Simulation summary

* rhombohedral SnCdAsSb (#160), +4.5% uniaxial strain along [0001], other dimensions held: DFT-PBEsol lowest optical phonon at the zone centre (negative if imaginary) 39.18 cm⁻¹
* rhombohedral MgTe (#166), +2% uniaxial strain along [11-20]: rVV10 (remark: without LO-TO splitting) top optical phonon 242 cm-1